Q: What does rVV10 give for ordered Bi2Se0.5Te2.5 (R-3m) (uniaxial strain ε = +1.6% along [1-100]) (remark: without LO-TO splitting)?
A: The top optical phonon is 138 cm⁻¹.

Q: What does DFT (LDA) give for HfNiCuIn (F-43m) (remark: without LO-TO splitting)?
A: The top optical phonon is 187 cm⁻¹.

Task: estimate the DFT-HSE06 result for ordered Hg0.2Zn0.8Te (I-4m2) (6 GPa) (remark: without LO-TO splitting).
Answer: top optical phonon 220 cm⁻¹

Task: estimate the DFT-PBEsol result for PdPtMg2 (P4/mmm) (remark: without LO-TO splitting).
Answer: top optical phonon 321 cm⁻¹

Q: What does HSE06+D3 give for MoCl6 (P-31m) (2 GPa) (remark: without LO-TO splitting)?
A: The top optical phonon is 411 cm⁻¹.

Task: estimate the DFT-HSE06 result for Ni3RuLu2 (R-3m) (ε_biax = -3.6% in the (10-10) plane, all other strains zero) (remark: without LO-TO splitting).
Answer: top optical phonon 333 cm⁻¹

Q: What does DFT-PBEsol give for Ga3La2Sr (P4/mmm) (remark: without LO-TO splitting)?
A: The top optical phonon is 135 cm⁻¹.

Task: estimate the r2SCAN+D3(BJ) result for TiMoSSe3 (P3m1) (+0.8% biaxial strain in the (0001) plane) (remark: without LO-TO splitting).
Answer: top optical phonon 384 cm⁻¹

Task: estimate the DFT-PBEsol result for LaRhH6 (R-3m) (remark: without LO-TO splitting).
Answer: top optical phonon 1947 cm⁻¹

Q: What does PET-OMat-S (machine-learned potential) give for ordered Al0.8Ga0.2As (Imm2) (remark: without LO-TO splitting)?
A: The top optical phonon is 356 cm⁻¹.

Task: estimate the DFT-r2SCAN result for SnCs2S2O8 (R-3m) (remark: without LO-TO splitting).
Answer: top optical phonon 1167 cm⁻¹

Task: estimate the SevenNet-l3i5 (machine-learned potential) result for AlCd2LiSe4 (I-4) (remark: without LO-TO splitting).
Answer: top optical phonon 344 cm⁻¹